First-principles data

We ran r2SCAN meta-GGA on N at the Σ7 [-111] symmetric tilt boundary with a (321) boundary plane in bcc Mo (most stable interstitial site, one solute atom per 0.93 nm²) (remark: this method missed its lab check) and found that its solute segregation energy, referenced to an interstitial site in bulk Mo (negative values favour segregation) is -1.74 eV.